amorphous Si3N4, surface groups: 4.3 NH2/nm² + 4.3 NH/nm², HfCl4 adsorbed on a full inhibitor layer of 1,2,4-triazole (bound by triazole + NH2* → C2H2N3* + NH3; 3.4 per nm²), less one molecule per cell,, 1.16 nm² cell by transition-state theory on r2SCAN+rVV10 (remark: not checked against measurements; one patch of a glass that a learned potential made; the slab has a lower form; with estimated vibrations) -> Arrhenius E_a for molecular desorption at 250 °C 2.06 eV, log10 of the pre-exponential for desorption of the adsorbed molecule without reaction, in s⁻¹, at 250 °C 16.8, 150 °C rate constant for desorption as the intact molecule, as log10(k/s⁻¹) -7.7, 250 °C rate constant for desorption as the intact molecule, as log10(k/s⁻¹) -3.0, 350 °C rate constant for desorption as the intact molecule, as log10(k/s⁻¹) 0.2